First-principles data

crystal, space group, functional, highest Γ-point phonon frequency without LO–TO splitting [1/cm], Raman shift of the strongest line from 120 to 400 cm⁻¹ [1/cm], Raman scattering efficiency of the strongest peak in the 120–400 cm⁻¹ range [10⁻⁹ per cm and steradian], Raman efficiency summed over all non-longitudinal modes between 120 and 400 cm⁻¹ [10⁻⁹ per cm and steradian], area of the most intense Raman band in the 120–400 cm⁻¹ range as a percentage of the full-spectrum area [%]
CaPbTi2O6, R3, r2SCAN meta-GGA, 813, 279, 1652.6, 4069.2, 28